Within DFT (PBEsol), a Zr_Hf center (site 4 of 4) in Hf7C3 [R-3m] (substitution level 1/28) is found to have a density of states within about 0.4 eV of the Fermi level of 0.590 states/eV per atom.
Co3Ga2Ge [Cmmm] was studied in DFT (r2SCAN), where its density of states within about 0.4 eV of the Fermi level equals 0.383 states/eV per atom, its spin polarisation near the Fermi level equals 18.52 % and its largest spin moment on one atom equals 0.765 μB.
Within DFT (PBEsol), a neutral Pt_Ru center in RuRhPt6 [P4/mmm] (32 atoms per supercell) is found to have a density of states within about 0.4 eV of the Fermi level of 1.479 states/eV per atom.
A neutral Ca-on-La antisite in CaLa2Cu2Al7 [C2/m] (36-atom cell) was studied in DFT (r2SCAN), where its density of states within about 0.4 eV of the Fermi level equals 0.391 states/eV per atom.
A neutral V_Cu center in CoNi2CuAl4 [R-3m] (32 atoms per supercell) was studied in DFT (r2SCAN), where its density of states within about 0.4 eV of the Fermi level equals 0.354 states/eV per atom.
An Ag_Ir center in MnIrPt2 [P4/mmm] (substitution level 1/8) was studied in HISS, where its density of states within about 0.4 eV of the Fermi level equals 0.473 states/eV per atom, its spin polarisation near the Fermi level equals 0.77 %, its net spin moment of the cell equals 1.686 μB and its largest spin moment on one atom equals 4.448 μB.
Within HISS, a neutral Ni-on-Pd antisite in TiPdNiSn [F-43m] (32-atom cell) is found to have a density of states within about 0.4 eV of the Fermi level of 0.384 states/eV per atom.
An Y_Hf center in Hf2ZrNi [P4/mmm] (substitution level 1/16) was studied in DFT (PBEsol), where its density of states within about 0.4 eV of the Fermi level equals 0.925 states/eV per atom.
An Al_Ag center in face-centered cubic Ag (substitution level 1/27) was studied in WC (remark: doubtful), where its density of states within about 0.4 eV of the Fermi level equals 0.319 states/eV per atom.
A neutral Sn_Pt center (site 2 of 3) in Ba2Pt4Ga3Sn [P-4m2] (30 atoms per supercell) was studied in DFT (r2SCAN), where its density of states within about 0.4 eV of the Fermi level equals 0.460 states/eV per atom.
SrPdIn4 [P2_1/m] was studied in r2SCAN+SOC, where its density of states within about 0.4 eV of the Fermi level equals 0.375 states/eV per atom.
A neutral Si_Ni center (next to 1 Si and 7 V) in V3CoNi2Si3 [P3m1] (36 atoms per supercell) was studied in DFT (r2SCAN), where its density of states within about 0.4 eV of the Fermi level equals 0.663 states/eV per atom.